Ag2Os3O9 (space group Im-3, cubic) | r²SCAN | density 7.91 g/cm³ | energy above competing phases 77 meV/atom | cohesive energy 4.81 eV/atom | states at Fermi level 0.13 per eV per atom
Na3Y2Co9O18 (space group C2/m, monoclinic) | r²SCAN | density 5.43 g/cm³ | energy above competing phases 18 meV/atom | cohesive energy 5.10 eV/atom
KHf2S4 (space group P2/m, monoclinic) | r2SCAN+rVV10 | density 5.07 g/cm³ | energy above competing phases -10 meV/atom | cohesive energy 5.62 eV/atom | states at Fermi level 0.31 per eV per atom
KInCl4 (space group Pnna, orthorhombic) | r²SCAN | density 2.63 g/cm³ | energy above competing phases 17 meV/atom | cohesive energy 3.10 eV/atom